{"compound": "U2AsN2", "space_group": "P-3m1, trigonal", "method": "HSE06", "total magnetic moment per atom [μB per atom]": 0.60}
{"compound": "Cr2Pd4AgAu", "space_group": "I4/mmm, tetragonal", "method": "r2SCAN", "total magnetic moment per atom [μB per atom]": 0.93}
{"compound": "Ta2WMn", "space_group": "Fm-3m, cubic", "system": "(110) surface, 6.6 Å thick film", "method": "PBEsol+SOC", "remark": "doubtful", "total magnetic moment per atom [μB per atom]": 0.30}
{"compound": "KNaGdTaO5", "space_group": "P4/nmm, tetragonal", "method": "PBEsol", "total magnetic moment per atom [μB per atom]": 0.78}